DFT results

PBEsol run on Σ7 (321)[-111] symmetric tilt grain boundary in rock-salt MgO (remark: not checked against measurements) finished: grain boundary energy = 2.400 J/m²
PBEsol ΔSCF on r2SCAN+rVV10 geometries run on half-monolayer (2×1) phase of O in triply coordinated sites on Mo(110), surface Mo atom (bonded to 2 O and 10 Mo, and to O of the adsorbate; 1.1 Å below the adsorbate-free surface's top heavy atom) beside intact adsorbed tricarbonyl(1,3-cyclohexadiene)ruthenium, coverage 0.89 per nm² (remark: its lab check passed, but had no case like this; at best metastable, as a reacted form is lower) finished: core-level Mo 3d5/2 binding energy (from the Fermi level, calibrated to one measured line) = 228.31 eV, core-level Mo 3d5/2 binding-energy shift (relative to the substrate's own line) = 0.42 eV
r2SCAN+rVV10//rev-vdW-DF2 run on the reaction CH2C(CH)CH2* → CH2C(C)CH2* + H* on Ru(0001) (remark: the same calculation in rev-vdW-DF2 missed its lab check) finished: activation barrier from the adsorbed reactant = 0.26 eV
r2SCAN+rVV10 run on polar o-HfO₂ with 3.12% of the cations replaced by Mg and 1.56% of the O sites left vacant as compensation, (001) film at +1% biaxial strain, one quasi-random Hf31MgO63 cell, single domain, axis 1 the long one and 3 along the polarization as counted from fluorite finished: clamped-ion piezoelectric constant e33 = 0.56 C/m², internal-strain part of the piezoelectric constant e33 = -2.13 C/m², clamped-ion elastic constant C33 = 438 GPa
ωB97X-D3(BJ) run on gaseous OsOF4⁺, doublet, cation of: tetrafluorooxoosmium finished: Os-O distance = 1.615 Å, Os-F distance (center to ligand) = 1.802 Å, smallest F-Os-F angle = 85 degrees, largest F-Os-F angle = 145 degrees, F-Os-O angle = 107 degrees
HSE06 (relaxed in HSE06) run on O vacancy binding two H atoms in amorphous In-Ga-O (In:Ga = 3:1) (remark: a learned potential made the glass; not checked against measurements; in r2SCAN it would probably ionise first at some sites; a larger cell would probably lower r2SCAN's barrier at most sites) finished: standard deviation over sites of the lowest single-hop barrier (charge 0, from two H on metals to one H on metal and a hydroxyl) = 0.27 eV
ωB97M-V/SMD//B3LYP-D4 run on reaction of NH₃ with Hf(OH)₃–OHf(OH)₃ (model compound for HfO₂) that cleaves the Hf–O linkage in aqueous solution, 3 further explicit waters, etchant at 1 mol/L, a path on which the metal first binds the new group (remark: this method missed its lab check; includes the metal's uptake of water; the metal may hold too few waters; forms with a further bridge, which can be much lower, were left out) finished: Gibbs energy of the reactant complex relative to the separated reactants (25 °C) = -77.9 kJ/mol, Gibbs energy of the first transition state relative to the separated reactants (Hf-N forms, 25 °C) = -61.1 kJ/mol, Gibbs energy of the intermediate relative to the separated reactants (with the bond whole and a new group other than water on the metal, 25 °C) = -115.9 kJ/mol, Gibbs energy of the second transition state relative to the separated reactants (Hf-O breaks, 25 °C) = -47.9 kJ/mol, Gibbs energy of the product complex relative to the separated reactants (25 °C) = -59.9 kJ/mol
rev-vdW-DF2 run on Rh(CH2CHCH2)3 adsorbed on Rh(211) (remark: some starts fell apart, so it may be short-lived) finished: zero-point energy change on adsorption = -0.17 eV, net Bader charge on the adsorbate = -0.33 e, work function change on adsorption (one adsorbate per 1.78 nm²) = -0.69 eV, highest harmonic wavenumber of the adsorbate = 3054 cm-1
PBE0-D3(BJ)/SMD//B3LYP-D4 run on the aqueous cleavage of the Si-O bond of Si(OH)3-OSi(OH)3 (a cluster model of SiO2) by HF2⁻, 3 further explicit waters, etchant at 1 mol/L, associative path (remark: this method missed its lab check) finished: Gibbs energy of the product complex relative to the separated reactants (25 °C) = -10.1 kJ/mol
HSE06 ΔSCF on r2SCAN+rVV10 geometries run on am-SiO₂ with a surface concentration of 4.1 Si-CH₃ moieties per nm², C atom (in a molecule with no bond to the surface; bonded to 2 H, N and C) of intact adsorbed (3-aminopropyl)triethoxysilane, coverage 0.69 per nm² (remark: its lab check passed, but had no case like this; one small patch, and a learned potential made the glass) finished: core-level C 1s binding energy (from the vacuum level of the adsorbate-free surface, calibrated to one measured line) = 289.97 eV
B2GP-PLYP-D3(BJ)//ωB97X-D3(BJ) run on e + SnCl₂(NH₂)₂ → NH₂ + SnCl₂(NH₂)+ + 2e (dissociative ionization, gas phase) (remark: not checked against measurements) finished: thermochemical threshold energy at 0 K = 11.00 eV
HSE06 on r2SCAN geometries run on amorphous 2:1:1 indium-gallium-zinc oxide, In atom (bonded to 5 O; to 6 O without the defect; 2.60 Å from the defect) at an O vacancy holding one H (charge -1; as H on metal; the missing O was bonded to 3 In and 1 Zn; nearest metals Ga at 1.6 Å, In at 1.7 Å, In at 2.4 Å, Zn at 3.0 Å and In at 3.6 Å) (remark: such values missed their lab check, which had only other elements; a learned potential made the glass; metals trap two of the electrons, and in HSE06 such forms are almost never as stable as charge +1; the sign means little, as η is near 1) finished: quadrupole coupling C_Q of ¹¹⁵In = -203 MHz
RPBE run on Ni, Cd on a lattice site (Cd(Ni)) (remark: this method missed its lab check) finished: relaxation volume = 8.8 Å³, slope of the formation energy with tensile biaxial strain in the (111) plane = -140 meV/%, slope of the formation energy with tensile strain under uniaxial stress along [100] = -28 meV/%
rev-vdW-DF2 run on Ti(CH₃CH(CH₂)CH₃)I3* → TiI₃* + CH₃CH(CH₂)CH₃* on the Al-terminated γ-TiAl(110) surface finished: Ti-C distance in the transition state (breaking bond) = 3.10 Å, magnitude of the transition state's imaginary frequency (rigid slab) = 55 cm-1, net Bader charge on the adsorbate in the transition state = -1.53 e, zero-point correction to the forward barrier = -0.01 eV
r2SCAN+rVV10 run on slab model of the orthorhombic Pca21 Hf₀.₅Zr₀.₅O₂ (001) surface (free-standing, 12 cation layers), polar axis c, Hf and Zr in alternate planes, bare, faces named by its polarization as cut (remark: not checked against measurements; the film left that phase as it relaxed, and what it became depends on the search) finished: mean bond length in cation layer 1 (counted from the polarization's positive face) = 2.039 Å, mean bond length in cation layer 2 (counted from the polarization's positive face) = 2.093 Å, mean bond length in cation layer 3 (counted from the polarization's positive face) = 2.125 Å, mean bond length in cation layer 4 (counted from the polarization's positive face) = 2.128 Å, mean bond length in cation layer 5 (counted from the polarization's positive face) = 2.134 Å, mean bond length in cation layer 6 (counted from the polarization's positive face) = 2.136 Å
PBEsol run on polar o-ZrO₂ with 3.12% of the cations replaced by Sr and 1.56% of the O sites left vacant as compensation, (111) film at +2% biaxial strain, one quasi-random Zr31SrO63 cell, single domain, axis 1 the long one and 3 along the polarization as counted from fluorite (remark: not checked against measurements) finished: piezoelectric constant d33,f of a clamped film (along its normal) = -0.52 pm/V
HSE06 on r2SCAN geometries run on amorphous In-Ga-Zn oxide (In:Ga:Zn = 1:2:1), Zn atom (bonded to 4 O at 1.88 to 2.09 Å), defect-free, quenched sample 1 (remark: such values missed their lab check; a learned potential made the glass) finished: quadrupole coupling C_Q of ⁶⁷Zn = 50.9 MHz
r2SCAN + defect scattering theory run on Mo₃Al₈ (space group C2/m), cell with β = 101° (remark: not checked against measurements; this defect holds the excess only above a site fraction of about 2e-11 at 400 °C; only the initial slope, as a whole at.% may add far less; may not be converged with the cell's size) finished: residual resistivity per at.% of excess Al (dilute limit, with Al on Mo's site as the compensating defect, at the 4i Mo site) = 4240 μΩ cm
r2SCAN run on InGaZnO₄ in a low-density amorphous state at 4.75 g/cm³, O atom (bonded to 3 In and 1 Ga; 2.75 Å from the defect) at an O vacancy holding one H (charge +1; as H on metal; the missing O was bonded to 3 In; nearest metals In at 2.0 Å, In at 2.2 Å, In at 2.3 Å, Ga at 3.2 Å and Zn at 3.6 Å) (remark: not checked against measurements; a learned potential made the glass; without the cell's charged background, about 0.2 eV higher per unit of positive charge; with the core hole its sign may differ) finished: initial-state O 1s binding-energy shift (relative to its element's mean in the defect-free film) = -0.01 eV, initial-state O 1s binding-energy shift (relative to the same atom without the defect) = 0.24 eV
harmonic transition-state theory on optB88-vdW//rev-vdW-DF2 run on reaction Ir(EtCp)(cod)* → Ir(cod)* + (EtCp)* on Ir(111) precovered with 1.2 (EtCp) per nm², 1.61 nm² cell, cod: 1,5-cyclooctadiene (remark: the same calculation in rev-vdW-DF2 missed its lab check on clean surfaces' barriers; the barrier may be too high, as the path starts above the reactants' lowest state; the saddle is mainly another motion than the bond's breaking; may be too fast, as any rise to the separated fragments isn't counted) finished: log10 of the forward rate constant in s⁻¹ (200 °C) = -0.8, log10 of the forward rate constant in s⁻¹ (300 °C) = 1.6, log10 of the forward rate constant in s⁻¹ (400 °C) = 3.2
HSE06 ΔSCF on r2SCAN+rVV10 geometries run on a-Al₂O₃ with F coverage of 7.2 nm⁻², F atom (bonded to Al of the surface) of intact adsorbed NF3, coverage 0.90 per nm² (remark: its lab check passed, but had no case like this; one small patch, and a learned potential made the glass; the surface is metastable, as it has a lower form; partly dissociated, with a bond stretched by over 18%; at best metastable, as a reacted form is lower; less sure, as electrons probably drifted into a level that the hole pulls down) finished: core-level F 1s binding energy (from the vacuum level of the adsorbate-free surface, calibrated to one measured line) = 692.84 eV
LDA run on Al₀.₆₇Sc₀.₃₃N in the zinc blende structure with compensating vacancy concentrations of 2.08% on the cation sublattice and 2.08% on the nitrogen sublattice, stress-free, one quasi-random Al31Sc16N47 cell (remark: not checked against measurements) finished: energy relative to the wurtzite phase = 133.7 meV per formula unit
ωB97M-V//ωB97X-D3(BJ) run on the gas-phase dissociation TaF2(NH2)⁺ → TaF(NH2)⁺ + F (remark: not checked against measurements; a ground state's spin is unsure) finished: dissociation energy at 0 K = 6.65 eV
a collision-limit estimate on ωB97M(2)//PBE0-D3(BJ) run on the gas-phase reaction ZrCl4(PH3) → ZrCl4 + PH3 (remark: not checked against measurements) finished: log10 of an upper bound on the high-pressure rate constant in s⁻¹ (200 °C) = 12.3
LC-ωPBE-D3(BJ)/SMD//B3LYP-D4 run on the aqueous cleavage of the Si-H bond of SiH2(GeH3)-H (a cluster model of SiGe) by OH⁻, 3 further explicit waters, etchant at 1 mol/L, associative path (remark: this method missed its lab check) finished: Gibbs energy of the reactant complex relative to the separated reactants (25 °C) = 30.0 kJ/mol, Gibbs energy of the first transition state relative to the separated reactants (Si-O forms, 25 °C) = 58.8 kJ/mol, Gibbs energy of the first intermediate relative to the separated reactants (adduct, 25 °C) = 38.0 kJ/mol, Gibbs energy of the second transition state relative to the separated reactants (Si-H breaks, 25 °C) = 75.1 kJ/mol, Gibbs energy of the second intermediate relative to the separated reactants (with the bond broken and a new group on the center, 25 °C) = 60.3 kJ/mol, Gibbs energy of the product complex relative to the separated reactants (25 °C) = -55.2 kJ/mol
LDA run on orthorhombic Pca2₁ HfO₂, (111) film at +2% biaxial strain (remark: not checked against measurements) finished: mean static permittivity (at fixed strain) = 23.1, static permittivity normal to the film (at fixed strain) = 21.6, mean optical permittivity = 5.15, static permittivity along the long axis a (at fixed strain) = 20.3, static permittivity along b (at fixed strain) = 25.8, static permittivity along the polar axis c (at fixed strain) = 23.2
r2SCAN-D4//ωB97X-D3(BJ) run on gas-phase dissociative electron attachment e⁻ + Hf(EtCp)(NMe2)2 → Hf(EtCp)(NMe2)⁻ + NMe2 (remark: not checked against measurements) finished: thermochemical threshold energy at 0 K = 3.58 eV
transition-state theory on r2SCAN+rVV10 run on otherwise clean Ge(001)-2×1, reaction GeH2* → GeH* + H* (decomposition of an adsorbed fragment; the group's H moves to a surface Ge atom that is two bonds from its site) bridging the two atoms of one dimer (Ge and Ge), 2.56 nm² cell (remark: this method missed its lab check on barriers) finished: log10 of the rate constant of crossing the barrier in s⁻¹ (300 °C) = 5.2, log10 of the rate constant of crossing the barrier in s⁻¹ (400 °C) = 6.4, log10 of the rate constant of crossing the barrier in s⁻¹ (500 °C) = 7.2
PBE0-D3(BJ)/SMD//B3LYP-D4 with no outer waters run on the aqueous conversion of [Ta(H2P2O7)(OH)3(H2O)] (distorted octahedral, singlet, ligand bound by 2 phosphoryl O, protonated at phosphoryl O ×2) to [Ta(H3P2O7)(OH)4(H2O)] (octahedral, singlet, ligand bound by 1 phosphoryl O, protonated at phosphoryl O ×3), balanced by liquid water; ligand, in any protonation state: pyrophosphate (remark: not checked against measurements) finished: standard Gibbs energy change at 25 °C = 24.2 kJ/mol
r2SCAN+rVV10 run on one Zn atom on free-standing pristine monolayer 1H-WSe2, where it lands, in a periodic sheet of 81 atoms finished: highest filled level relative to the vacuum (on the atom's side) = -5.38 eV, lowest empty level relative to the vacuum (on the atom's side) = -3.68 eV
r2SCAN+rVV10 run on one Mn atom on a free-standing pristine MoTe₂ monolayer with the trigonal prismatic 1H structure (remark: this method missed its lab check) finished: binding energy (at its deepest site, against the free atom, positive if bound) = 2.43 eV, energy relative to the free atom (at the transition state for passing through) = 0.18 eV, energy relative to bulk Mn (at its deepest site) = 1.02 eV, energy relative to bulk Mn (at the transition state for passing through) = 3.63 eV
r2SCAN on HSE06 geometries run on monoclinic ZrO₂ (space group P2₁/c), missing O atom (v(O)), charge -1, spin 1/2, on the O site with 4 Zr at a mean 2.21 Å, about C1 symmetry, nucleus: Zr with 6 O at 2.10 to 2.29 Å, with the most spin finished: net spin on the atom (in its Voronoi cell) = 0.273 electrons